DFT results

gaseous GeF(OH)3⁻, doublet, anion of: fluorotrihydroxygermane / ωB97X-D3(BJ) / ZPVE: 1.167 eV / harmonic frequency of the softest vibrational mode: 130 1/cm / highest harmonic vibrational frequency: 3881 1/cm
amorphous SiO2 surface with an OH density of 4.1 nm⁻², reaction GeH4 → GeH3* + H* (with the H going to the surface's O, opening one of the surface's Si-O bonds), simulation cell cross-section 1.45 nm² / HSE06-D3(BJ)//r2SCAN+rVV10 (remark: r2SCAN+rVV10 missed its lab check on barriers; one patch of a glass that a learned potential made; the reference surface relaxed to a lower form; the slab has a lower form) / activation energy Ea referenced to the adsorbed state: 2.39 eV / apparent activation energy relative to the separated reactants: 1.98 eV
α-gallium oxide in R-3c, rhombohedral, interstitial iron, net charge: +2, number of unpaired electrons: 4 / HSE06 / d(Fe–O) for the 6 closest O atoms: 2.05 Å / Fe–O stretching force constant for the 6 nearest O neighbors: 5.8 eV/Å² / d(Fe–Ga) for the 2 closest Ga atoms: 2.33 Å / Fe–Ga stretching force constant for the 2 nearest Ga neighbors: 8.8 eV/Å²
hydroxylated m-HfO2(-111) slab with 2.3 singly coordinated and 2.3 bridge-bonded OH groups per nm² of surface, F atom (bonded to Hf of the surface) of reacted CF2 (split into CHF (with H from the slab, on O) and F (on Hf)), areal coverage of 0.76 per square nanometer / r2SCAN+rVV10 (remark: other products may be lower) / adsorbate–surface F–Hf bond length: 1.99 Å / height relative to the topmost heavy atom of the surface before adsorption: 0.4 Å
freestanding (0001)-oriented film of wurtzite AlN (P63mc, 10 cation layers thick), adsorbate-free / LDA on r2SCAN+rVV10 geometries (remark: not checked against measurements; unsure, as the film's gap is nearly or fully closed in r2SCAN+rVV10; includes the effect of the field from its faces' net charge) / slab energy in excess of the bulk crystal divided by the total area of both surfaces: 3.849 J/m^2 / E − E_bulk(wurtzite, P63mc): 400.3 meV per cation
elementary step CH3NCH2* → CH3NCH* + H* on the Al-terminated (110) surface of γ-TiAl / optB88-vdW//rev-vdW-DF2 (remark: not checked against measurements) / reaction energy for separately adsorbed reactants and products: -0.46 eV
Si(100)-(2×1), with one H on each dimer atom, surface Si atom (bonded to H and 2 Si, and to C of the adsorbate; 0.1 Å above the adsorbate-free surface's top heavy atom) beside reacted EtCOOH (inserted into a surface Si-Si bond), coverage 0.85 per nm² / PBEsol ΔSCF on r2SCAN+rVV10 geometries (remark: other products may be lower) / Si 2p3/2 core-level binding energy (CLBE, from the surface's pre-adsorption vacuum level, aligned to one measured peak): 104.35 eV / ΔBE(Si 2p3/2) vs. the substrate peak: 0.36 eV
charge-compensated Y/Gd co-doped polar orthorhombic Hf0.5Zr0.5O2 (Pca2_1) with Y on 6.25% and Gd on 6.25% of cation sites and vacancies on 3.12% of O sites, zero pressure, single Hf14Zr14Y2Gd2O62 SQS realization, uniform (no nucleation or domain walls) switching via Pbcm with through-plane O displacement past the cations / r²SCAN (remark: the same calculation in r2SCAN+rVV10 missed its lab check; real films switch at far lower fields) / intrinsic coercive field for forward switching, from the steepest slope of the energy path: 22.2 MV/cm / intrinsic Ec from the steepest slope of the path (backward): 29.3 MV/cm
bare W(110), tetrakis(ethylmethylamido)hafnium adsorbed on a full inhibitor layer of pyridine (bound by pyridine → C5H4N* + ½ H2; 4.7 per nm²), 1.48 nm² cell, gas at 10 Pa / transition-state theory on optB88-vdW//r2SCAN+rVV10 (remark: not checked against measurements; with estimated vibrations) / common logarithm of the fraction of sites occupied by the intact molecule at equilibrium at 250 °C, disregarding reactions: -8.4
monoclinic zirconia, interstitial tantalum / HSE06 (remark: a lower state may be missing; an unsure finite-size correction; this method missed its lab check on levels) / full width at half maximum of the emission band at 300 K for electron capture at charge +5: 0.67 eV
HF-mediated In–O bond scission in the In2O3 model cluster InF2(H2O)-OIn(OH)2(H2O) in water, 3 extra explicit H2O, [etchant] = 1 M, incoming ligand coordinates to the metal first / ωB97M-V/SMD//B3LYP-D4 (remark: this method missed its lab check; the metal has fewer neighbors than in many solids, so may react far more easily than its film; the metal may hold too few waters; ωB97M-V's barriers on metals are below measured ones; forms with a further bridge, which can be much lower, were left out) / largest free energy barrier at 25 °C measured from the reactants or any preceding minimum: 51.1 kJ/mol / log10(k_Eyring/s⁻¹) per bond at 25 °C with 1 mol/L etchant: 3.8
reaction in water in which HF, acting with HCl, cleaves the Si–Ge bond of a Si(GeH3)(OH)2-GeH3 cluster used to model SiGe, 3 additional explicit water molecules, 1 M preassociated etchant, associative pathway / r2SCAN-D4/SMD//B3LYP-D4 (remark: this method missed its lab check; in ωB97M-V/SMD it lies below a neighboring minimum, so is no barrier from that side) / G(TS3, 2 H transfers) − ΣG(isolated reactants) at 25 °C: 42.7 kJ/mol
oxidative addition reaction RhH(CO)3 + HI → RhH2I(CO)3 in the gas phase / ωB97M-V//ωB97X-D3(BJ) (remark: this method missed its lab check on transition metals' reaction enthalpies; the path may end in a higher isomer of the product) / ΔH of reaction at 298 K: -84.6 kJ/mol / ΔG of reaction at 100 °C and 1 bar: -27.4 kJ/mol / ΔG of reaction at 200 °C and 1 bar: -11.4 kJ/mol / ΔG of reaction at 300 °C and 1 bar: 4.5 kJ/mol / ΔG of reaction at 400 °C and 1 bar: 20.5 kJ/mol
Si(001)-(2×1), bare except at the reaction site, reaction CH3* + H* → CH4(g) (recombinative desorption) at the two atoms of one dimer (Ge-CH3 and Ge-H), periodic surface cell, 2.36 nm² / r2SCAN+rVV10 (remark: other bonds change too; the surface rearranged as it relaxed) / TS distance between the C and H atoms that become bonded: 1.53 Å / TS bond length of the Ge–C bond that is cleaved: 2.18 Å / TS bond length of the Ge–H bond that is cleaved: 1.97 Å / lower limit of the transition-state imaginary frequency: 1259 1/cm
pseudomorphic V on Al(111) / r2SCAN+rVV10 (remark: this method missed its lab check on wetting) / film growth energy per atom for ML 1 with unstrained bulk metal as the reference (negative sign = wetting): 0.80 eV / ΔE per atom for adding monolayer 2 from unstrained bulk metal: -0.12 eV / ΔE per atom for adding monolayer 3 from unstrained bulk metal: 0.11 eV / areal energy cost of depositing the first monolayer from the bulk metal (negative if favorable): 1.86 J/m^2 / cohesive energy per atom of the first monolayer on the substrate, including film–substrate bonding, vs. free atoms (positive = bound): 4.11 eV / energy of the substrate-capped first monolayer relative to the uncapped overlayer, per film atom: -1.03 eV
one fluorine atom incorporated on the silicon sublattice in the outermost plane of the silicon-terminated (10-12) face of TaSi2, relaxed F position: off-site / rev-vdW-DF2 (remark: this method missed its lab check on pure metals) / reaction energy for substituting F for Si, consuming HF(g) and yielding ½ H2(g) and Si(s): -0.51 eV / E_seg (vs. equivalent site 4.2 Å deep, negative when this site is preferred): -3.45 eV